We ran r2SCAN+rVV10 shifted to the HSE06 gap on RaBiBS4 (C2/m) and found that its direct absorption onset at α = 1 μm⁻¹ is 3.05 eV, its computed optical absorption onset relative to Eg is 0.30 eV, its direct absorption onset at α = 10 μm⁻¹ is 3.20 eV, its direct-transition absorption coefficient α(589 nm) is 0.00 per μm and its ideal solar cell efficiency η (thickness L = 0.5 μm, direct absorption) is 3.6 %.
When rhombohedral Tl₂PbBeCl₆ (R3, No. 146) is calculated with r2SCAN+rVV10 shifted to the HSE06 gap, the direct absorption onset at α = 1 μm⁻¹ is 4.88 eV, the computed optical absorption onset relative to Eg is 0.13 eV, the direct absorption onset at α = 10 μm⁻¹ is 5.14 eV, the direct-transition absorption coefficient α(589 nm) is 0.00 per μm and the ideal solar cell efficiency η (thickness L = 0.5 μm, direct absorption) is 0.0 %.
When C12H18N4O6U (P-1) is calculated with r2SCAN+rVV10 shifted to the HSE06 gap, the direct absorption onset at α = 1 μm⁻¹ is 3.53 eV, the computed optical absorption onset relative to Eg is 0.13 eV, the direct absorption onset at α = 10 μm⁻¹ is 4.91 eV, the direct-transition absorption coefficient α(589 nm) is 0.00 per μm and the ideal solar cell efficiency η (thickness L = 0.5 μm, direct absorption) is 0.8 %.
We ran r2SCAN shifted to the HSE06 gap on rhombohedral Na₄TlRh₃O₈ (R3̄m, No. 166) and found that its direct absorption onset at α = 1 μm⁻¹ is 3.32 eV, its computed optical absorption onset relative to Eg is 0.39 eV, its direct absorption onset at α = 10 μm⁻¹ is 3.58 eV, its direct-transition absorption coefficient α(589 nm) is 0.00 per μm and its ideal solar cell efficiency η (thickness L = 0.5 μm, direct absorption) is 2.1 %.
We ran r2SCAN shifted to the HSE06 gap on trigonal SrPtTeO₆ (P312, No. 149) and found that its direct absorption onset at α = 1 μm⁻¹ is 4.21 eV, its computed optical absorption onset relative to Eg is 0.14 eV, its direct absorption onset at α = 10 μm⁻¹ is 4.40 eV, its direct-transition absorption coefficient α(589 nm) is 0.00 per μm and its ideal solar cell efficiency η (thickness L = 0.5 μm, direct absorption) is 0.0 %.
We ran r2SCAN shifted to the HSE06 gap on anatase hafnium oxide (I4₁/amd, No. 141) and found that its direct absorption onset at α = 1 μm⁻¹ is 6.39 eV, its computed optical absorption onset relative to Eg is 0.26 eV, its direct absorption onset at α = 10 μm⁻¹ is 6.69 eV, its direct-transition absorption coefficient α(589 nm) is 0.00 per μm and its ideal solar cell efficiency η (thickness L = 0.5 μm, direct absorption) is 0.0 %.
When trigonal Rb₃La(PO₄)₂ (P3̄m1, No. 164) is calculated with r2SCAN shifted to the HSE06 gap, the direct absorption onset at α = 1 μm⁻¹ is 6.48 eV, the computed optical absorption onset relative to Eg is 0.15 eV, the direct absorption onset at α = 10 μm⁻¹ is 6.72 eV, the direct-transition absorption coefficient α(589 nm) is 0.00 per μm and the ideal solar cell efficiency η (thickness L = 0.5 μm, direct absorption) is 0.0 %.
When trigonal RbPbNpCl₆ (P3̄1c, No. 163) is calculated with r2SCAN+rVV10 shifted to the HSE06 gap, the direct absorption onset at α = 1 μm⁻¹ is 4.83 eV, the computed optical absorption onset relative to Eg is 1.04 eV, the direct absorption onset at α = 10 μm⁻¹ is 5.21 eV, the direct-transition absorption coefficient α(589 nm) is 0.00 per μm and the ideal solar cell efficiency η (thickness L = 0.5 μm, direct absorption) is 0.0 %.
We ran r2SCAN shifted to the HSE06 gap on tetragonal AcAgF₄ (P4/mmm, No. 123) and found that its direct absorption onset at α = 1 μm⁻¹ is 6.14 eV, its computed optical absorption onset relative to Eg is 1.50 eV, its direct absorption onset at α = 10 μm⁻¹ is 7.61 eV, its direct-transition absorption coefficient α(589 nm) is 0.00 per μm and its ideal solar cell efficiency η (thickness L = 0.5 μm, direct absorption) is 0.0 %.
We ran r2SCAN shifted to the HSE06 gap on trigonal CaBeO₂ (P3₁21, No. 152) and found that its direct absorption onset at α = 1 μm⁻¹ is 7.10 eV, its computed optical absorption onset relative to Eg is 0.22 eV, its direct absorption onset at α = 10 μm⁻¹ is 7.38 eV, its direct-transition absorption coefficient α(589 nm) is 0.00 per μm and its ideal solar cell efficiency η (thickness L = 0.5 μm, direct absorption) is 0.0 %.
When C24H24O18Yb2 (P-1) is calculated with r2SCAN+rVV10 shifted to the HSE06 gap, the direct absorption onset at α = 1 μm⁻¹ is 3.99 eV, the computed optical absorption onset relative to Eg is 0.20 eV, the direct absorption onset at α = 10 μm⁻¹ is 6.74 eV, the direct-transition absorption coefficient α(589 nm) is 0.00 per μm and the ideal solar cell efficiency η (thickness L = 0.5 μm, direct absorption) is 0.0 %.
When monoclinic NH₄HS₂O₇ (P2₁/c, No. 14) is calculated with r2SCAN+rVV10 shifted to the HSE06 gap, the direct absorption onset at α = 1 μm⁻¹ is 8.65 eV, the computed optical absorption onset relative to Eg is 1.05 eV, the direct absorption onset at α = 10 μm⁻¹ is 9.29 eV, the direct-transition absorption coefficient α(589 nm) is 0.00 per μm and the ideal solar cell efficiency η (thickness L = 0.5 μm, direct absorption) is 0.0 %.
When triclinic Pb₂CrF₆ (P1̄, No. 2) is calculated with r2SCAN+U shifted to the HSE06 gap, the direct absorption onset at α = 1 μm⁻¹ is 3.91 eV, the computed optical absorption onset relative to Eg is 0.16 eV, the direct absorption onset at α = 10 μm⁻¹ is 6.55 eV, the direct-transition absorption coefficient α(589 nm) is 0.00 per μm and the ideal solar cell efficiency η (thickness L = 0.5 μm, direct absorption) is 0.1 %.
When orthorhombic magnesium dititanate (Cmc2₁, No. 36) is calculated with r2SCAN shifted to the HSE06 gap, the direct absorption onset at α = 1 μm⁻¹ is 4.60 eV, the computed optical absorption onset relative to Eg is 0.11 eV, the direct absorption onset at α = 10 μm⁻¹ is 4.85 eV, the direct-transition absorption coefficient α(589 nm) is 0.00 per μm and the ideal solar cell efficiency η (thickness L = 0.5 μm, direct absorption) is 0.0 %.
When triclinic Co₂GeF₈ (P1̄, No. 2) is calculated with r2SCAN+U shifted to the HSE06 gap, the direct absorption onset at α = 1 μm⁻¹ is 5.27 eV, the computed optical absorption onset relative to Eg is 0.29 eV, the direct absorption onset at α = 10 μm⁻¹ is 7.09 eV, the direct-transition absorption coefficient α(589 nm) is 0.00 per μm and the ideal solar cell efficiency η (thickness L = 0.5 μm, direct absorption) is 0.0 %.
We ran r2SCAN+rVV10 shifted to the HSE06 gap on triclinic C₁₁H₁₆N₂O₃ (P1̄, No. 2) and found that its direct absorption onset at α = 1 μm⁻¹ is 5.18 eV, its computed optical absorption onset relative to Eg is 0.33 eV, its direct absorption onset at α = 10 μm⁻¹ is 5.77 eV, its direct-transition absorption coefficient α(589 nm) is 0.00 per μm and its ideal solar cell efficiency η (thickness L = 0.5 μm, direct absorption) is 0.0 %.
We ran r2SCAN shifted to the HSE06 gap on CaMg2CrN4 (Pmn21) and found that its direct absorption onset at α = 1 μm⁻¹ is 3.04 eV, its computed optical absorption onset relative to Eg is 0.17 eV, its direct absorption onset at α = 10 μm⁻¹ is 3.07 eV, its direct-transition absorption coefficient α(589 nm) is 0.00 per μm and its ideal solar cell efficiency η (thickness L = 0.5 μm, direct absorption) is 3.9 %.
When monoclinic Sc(NH₃)(NH₂)F₂ (P2₁/c, No. 14) is calculated with r2SCAN+rVV10 shifted to the HSE06 gap, the direct absorption onset at α = 1 μm⁻¹ is 6.88 eV, the computed optical absorption onset relative to Eg is 0.04 eV, the direct absorption onset at α = 10 μm⁻¹ is 6.92 eV, the direct-transition absorption coefficient α(589 nm) is 0.00 per μm and the ideal solar cell efficiency η (thickness L = 0.5 μm, direct absorption) is 0.0 %.
When rhombohedral LaRhF₆ (R3̄, No. 148) is calculated with r2SCAN shifted to the HSE06 gap, the direct absorption onset at α = 1 μm⁻¹ is 4.60 eV, the computed optical absorption onset relative to Eg is 0.11 eV, the direct absorption onset at α = 10 μm⁻¹ is 6.52 eV, the direct-transition absorption coefficient α(589 nm) is 0.00 per μm and the ideal solar cell efficiency η (thickness L = 0.5 μm, direct absorption) is 0.0 %.
When rhombohedral NaPbSI (R3m, No. 160) is calculated with r2SCAN+rVV10 shifted to the HSE06 gap, the direct absorption onset at α = 1 μm⁻¹ is 3.07 eV, the computed optical absorption onset relative to Eg is 0.15 eV, the direct absorption onset at α = 10 μm⁻¹ is 3.35 eV, the direct-transition absorption coefficient α(589 nm) is 0.00 per μm and the ideal solar cell efficiency η (thickness L = 0.5 μm, direct absorption) is 3.5 %.
When monoclinic C₁₆H₁₄Cl₂CuN₄S₂ (P2₁/c, No. 14) is calculated with r2SCAN+rVV10 shifted to the HSE06 gap, the direct absorption onset at α = 1 μm⁻¹ is 3.39 eV, the computed optical absorption onset relative to Eg is 0.34 eV, the direct absorption onset at α = 10 μm⁻¹ is 4.54 eV, the direct-transition absorption coefficient α(589 nm) is 0.00 per μm and the ideal solar cell efficiency η (thickness L = 0.5 μm, direct absorption) is 2.0 %.
When Sr2Ta2O7 (Cmc21) is calculated with r2SCAN shifted to the HSE06 gap, the direct absorption onset at α = 1 μm⁻¹ is 5.15 eV, the computed optical absorption onset relative to Eg is 0.66 eV, the direct absorption onset at α = 10 μm⁻¹ is 5.51 eV, the direct-transition absorption coefficient α(589 nm) is 0.00 per μm and the ideal solar cell efficiency η (thickness L = 0.5 μm, direct absorption) is 0.0 %.
When trigonal FrSc(SeO₄)₂ (P3̄, No. 147) is calculated with r2SCAN shifted to the HSE06 gap, the direct absorption onset at α = 1 μm⁻¹ is 6.35 eV, the computed optical absorption onset relative to Eg is 0.13 eV, the direct absorption onset at α = 10 μm⁻¹ is 6.62 eV, the direct-transition absorption coefficient α(589 nm) is 0.00 per μm and the ideal solar cell efficiency η (thickness L = 0.5 μm, direct absorption) is 0.0 %.
We ran r2SCAN shifted to the HSE06 gap on trigonal BaVSbO₆ (P3̄1c, No. 163) and found that its direct absorption onset at α = 1 μm⁻¹ is 3.44 eV, its computed optical absorption onset relative to Eg is 0.29 eV, its direct absorption onset at α = 10 μm⁻¹ is 3.84 eV, its direct-transition absorption coefficient α(589 nm) is 0.00 per μm and its ideal solar cell efficiency η (thickness L = 0.5 μm, direct absorption) is 1.5 %.